Crystal & Space group & Case & Theory & Remark & Result \\
\hline
AsSI & C2/m & on the lattice of SbSI & MACE-MPA-0+D3(BJ) (machine-learned potential) & - & lowest optical phonon at the zone centre (negative if imaginary) -60.07 cm⁻¹ \\
MgHg4O5 & I-4 & - & DFT (r2SCAN) & - & density 9.217 g/cm³; mean distance to the nearest neighbour 2.110 Å; lattice constant a 7.984 Å; lattice constant c 5.125 Å; mean distance from Hg to its 4 nearest neighbours 2.263 Å \\
CsZnInBr$_4$Cl$_2$ & C2 & - & PET-OMAD-S (machine-learned potential) & - & shear modulus (Hill average) 5.91 GPa; Young's modulus (Hill average) 15.79 GPa; highest zone-centre vibration of the computed cell 239.8 cm⁻¹; energy of mixing from CsZnInCl6 and CsZnInBr6 in the P312 structure 0.042 meV/atom; Poisson's ratio (Hill average) 0.335; longitudinal speed of sound in a polycrystal 2.502 km/s \\
ordered Cd$_{0.5}$Hg$_{0.5}$S & R3m & - & DFT (PBEsol) & without LO-TO splitting & top optical phonon 291 cm-1 \\
NiGaSn & F-43m & - & r2SCAN+rVV10 & - & density of states within about 0.2 eV of the Fermi level 0.312 states/eV per atom; mean Fermi velocity 10.47 10⁵ m/s; Drude plasma energy (mean over directions) 7.403 eV; resistivity times mean free path, ρλ (mean over directions) 9.820 10⁻¹⁶ Ω m² \\
Tl2NiBr5 & I4mm & - & MS1 & - & volume 34 Å³/atom \\
Cu$_3$SbTe$_4$ & I-42m & - & AM05 & - & volume 28 Å³/atom \\
lithium thiophosphate & P-43m & - & r2SCAN-L & - & volume 19 Å³/atom \\